According to scalar-relativistic r2SCAN, an isolated system of one neutral molybdenum atom and one neutral iodine atom (lowest-energy electronic solution found, vs. two non-interacting atoms) (remark: not checked against measurements) has an interaction energy at a separation of 0.8 Å of 636.1 eV, an interaction energy at a separation of 0.9 Å of 404.9 eV, an interaction energy at a separation of 1 Å of 266.9 eV, an interaction energy at a separation of 1.1 Å of 178.7 eV, an interaction energy at a separation of 1.2 Å of 120.6 eV and an interaction energy at a separation of 1.3 Å of 81.93 eV.